Calculated properties

CHOH adsorbed on Ru(0001) precovered with 1.3 (EtCp) per nm² (1.59 nm² cell) was studied in rev-vdW-DF2 (remark: an adsorbed state may be short-lived), where its shortest bond from adsorbate C to surface Ru equals 2.06 Å, its shortest bond from adsorbate O to surface Ru equals 2.24 Å, its C-H bond length within the adsorbate equals 1.10 Å, its C-O bond length within the adsorbate equals 1.50 Å and its O-H bond length within the adsorbate equals 0.98 Å.

pyridine adsorbed on bare RuAl(110) (coverage 1.00 per nm², intact) was studied in rev-vdW-DF2, where its shortest bond from adsorbate C to surface Ru equals 2.19 Å.

SiMe3(OEt) adsorbed on bare RuO2(110) (coverage 0.85 per nm², intact) was studied in r2SCAN+rVV10 (remark: the slab's magnetism is unchecked; the slab's magnetism is probably much exaggerated), where its shortest bond from adsorbate C to surface Ru equals 2.56 Å, its shortest bond from adsorbate O to surface Ru equals 2.22 Å, its shortest bond from adsorbate H to surface Ru equals 2.02 Å, its largest change in Si-O bond length on adsorption equals 0.065 Å, its largest change in C-O bond length on adsorption equals 0.047 Å and its largest change in C-H bond length on adsorption equals 0.024 Å.

the cyclic fragment cyclo[CH(SiI$_3$)CHCHCHCH] on Ru/Si-terminated RuSi(110) with CsCl-type structure was studied in rev-vdW-DF2, where its shortest bond from adsorbate C to surface Ru equals 2.30 Å, its I-Si bond length within the adsorbate equals 2.46 Å, its Si-C bond length within the adsorbate equals 1.91 Å and its longest C-C bond length within the adsorbate equals 1.51 Å.